Mn2YNaO6 (R32)
functional: r2SCAN
magnetization M: 0.0 μ_B/atom

BaZn(BF4)F3 (P21/m)
functional: HSE06
calculated electronic band gap: 7.5 eV